tetragonal Cs₂WBr₄F₂ (I4/mmm, No. 139) by r2SCAN+U+rVV10 → W–F nearest-neighbor distance 1.86 Å, W–Br nearest-neighbor distance 2.60 Å, Cs–Br nearest-neighbor distance 3.65 Å
C28H16Cd2N4O8 (P-1) by r2SCAN+rVV10 → H–C nearest-neighbor distance 1.08 Å, C–O nearest-neighbor distance 1.25 Å, N–C nearest-neighbor distance 1.33 Å, distance between nearest carbon atoms 1.36 Å, Cd–O nearest-neighbor distance 2.20 Å
tetragonal Ba₂CuPuO₆ (I4/m, No. 87) by r²SCAN → Pu–O nearest-neighbor distance 1.95 Å, Cu–O nearest-neighbor distance 1.97 Å, Ba–O nearest-neighbor distance 2.88 Å
tetragonal NiS (P4₂/mnm, No. 136) by r²SCAN → Ni–S nearest-neighbor distance 2.16 Å
orthorhombic Cs₂Te₂O₅ (Pbca, No. 61) by r²SCAN → Te–O nearest-neighbor distance 1.83 Å, Cs–O nearest-neighbor distance 3.07 Å
Ba6PdAg (R-3) by r²SCAN → Ba–Pd nearest-neighbor distance 3.18 Å, Ba–Ag nearest-neighbor distance 3.37 Å
CaCdSn (P-62m) by r²SCAN → Cd–Sn nearest-neighbor distance 2.92 Å, Ca–Sn nearest-neighbor distance 3.26 Å
orthorhombic La₂PtAuGe₄ (Amm2, No. 38) by r²SCAN → Pt–Ge nearest-neighbor distance 2.48 Å, Au–Ge nearest-neighbor distance 2.50 Å, La–Ge nearest-neighbor distance 3.25 Å, La–Au nearest-neighbor distance 3.35 Å
Pt5Ge2 (C2/c) by r²SCAN → Pt–Ge nearest-neighbor distance 2.47 Å
cubic Ni₇Zn₆Ge₂ (Fd3̄m, No. 227) by r²SCAN → Ni–Zn nearest-neighbor distance 2.45 Å, Ni–Ge nearest-neighbor distance 2.46 Å
La2Mg3Sn2 (C2/m) by r²SCAN → Mg–Sn nearest-neighbor distance 2.93 Å, distance between nearest magnesium atoms 3.05 Å, La–Sn nearest-neighbor distance 3.34 Å
Cs8Au5At (I-4) by r²SCAN → Cs–Au nearest-neighbor distance 3.63 Å, Cs–At nearest-neighbor distance 3.84 Å
tetragonal Y₈RhPt₅ (I4̄, No. 82) by r²SCAN → Y–Rh nearest-neighbor distance 2.77 Å, Y–Pt nearest-neighbor distance 2.82 Å
KNaPuBr6 (P-31c) by r2SCAN+U → Pu–Br nearest-neighbor distance 2.77 Å, Na–Br nearest-neighbor distance 2.96 Å, K–Br nearest-neighbor distance 3.29 Å
orthorhombic CrNi₆Rh (Fmmm, No. 69) by r²SCAN → distance between nearest nickel atoms 2.43 Å, Cr–Rh nearest-neighbor distance 2.51 Å
monoclinic Y₆RuTe₅ (C2/m, No. 12) by r2SCAN+rVV10 → Y–Ru nearest-neighbor distance 2.70 Å, Y–Te nearest-neighbor distance 3.10 Å
cubic ordered Sr₀.₅Ca₀.₅Ge₂ (F4̄3m, No. 216) by r²SCAN → distance between nearest germanium atoms 2.66 Å, Ca–Ge nearest-neighbor distance 3.39 Å, Sr–Ge nearest-neighbor distance 3.44 Å
monoclinic Sr₂FeN₂ (C2/m, No. 12) by r²SCAN → Fe–N nearest-neighbor distance 1.87 Å, Sr–N nearest-neighbor distance 2.49 Å
Y2MnIr4P3 (P-4m2) by r²SCAN → Ir–P nearest-neighbor distance 2.27 Å, Mn–Ir nearest-neighbor distance 2.41 Å, Y–P nearest-neighbor distance 3.06 Å
monoclinic MnAsS (P2₁/c, No. 14) by r²SCAN → As–S nearest-neighbor distance 2.29 Å, Mn–S nearest-neighbor distance 2.45 Å
tetragonal Mg₅Pt₄Ga (P4/mmm, No. 123) by r²SCAN → Mg–Pt nearest-neighbor distance 2.69 Å, Mg–Ga nearest-neighbor distance 2.86 Å
monoclinic RbRe₃Cl₁₀ (C2/m, No. 12) by r2SCAN+rVV10 → Re–Cl nearest-neighbor distance 2.27 Å, Rb–Cl nearest-neighbor distance 3.20 Å
orthorhombic TlH₂I (Pmmn, No. 59) by r2SCAN+rVV10 → distance between nearest hydrogen atoms 0.75 Å, Tl–H nearest-neighbor distance 3.20 Å, Tl–I nearest-neighbor distance 3.27 Å
KCrSe2 (R3m) by r²SCAN → Cr–Se nearest-neighbor distance 2.58 Å, K–Se nearest-neighbor distance 3.23 Å
monoclinic AgSnAsSe₃ (P2₁/m, No. 11) by r2SCAN+rVV10 → As–Se nearest-neighbor distance 2.43 Å, Ag–Se nearest-neighbor distance 2.62 Å, Sn–Se nearest-neighbor distance 2.84 Å
Tl3Sm2BiSe6 (C2/m) by r2SCAN+rVV10 → Sm–Se nearest-neighbor distance 2.92 Å, Bi–Se nearest-neighbor distance 2.95 Å, Tl–Se nearest-neighbor distance 3.27 Å
trigonal Ta₁₀Ge₇ (P3̄1m, No. 162) by r²SCAN → Ta–Ge nearest-neighbor distance 2.52 Å, distance between nearest tantalum atoms 2.69 Å
cubic Sc₂Rh₆P (Fm3̄m, No. 225) by r²SCAN → Rh–P nearest-neighbor distance 2.18 Å, Sc–Rh nearest-neighbor distance 2.89 Å
monoclinic TlPb₂TaO₆ (C2/m, No. 12) by r²SCAN → Ta–O nearest-neighbor distance 1.97 Å, Tl–O nearest-neighbor distance 2.22 Å, Pb–O nearest-neighbor distance 2.51 Å
Zr3Pd4In2 (P-3m1) by r²SCAN → Pd–In nearest-neighbor distance 2.74 Å, Zr–Pd nearest-neighbor distance 2.77 Å
orthorhombic CaRhGe₃ (Cmmm, No. 65) by r²SCAN → Rh–Ge nearest-neighbor distance 2.39 Å, distance between nearest germanium atoms 2.45 Å, Ca–Ge nearest-neighbor distance 3.18 Å
TiRuPtAl (I-4m2) by r²SCAN → Ru–Al nearest-neighbor distance 2.66 Å, Ti–Pt nearest-neighbor distance 2.66 Å, Ti–Ru nearest-neighbor distance 2.66 Å